crystal; space group; observed; theory; remark; formation energy from the elements [eV atom⁻¹]
SnGeSi₄O₁₂; C2; -; r²SCAN; doubtful: it includes the strain energy of another functional's geometry; -2.56
chromium(III) oxychloride (CrOCl); Pmmn; formation enthalpy -139 kcal/mol; rev-vdW-DF2; -; -1.72
wurtzite AlSb; P63mc; AlSb (F-43m): formation enthalpy -50.2 kJ/mol; MACE-MPA-0 (machine-learned potential); -; -0.17
RuNiAl₂; P4/mmm; -; LDA; doubtful: it includes the strain energy of another functional's geometry; -0.69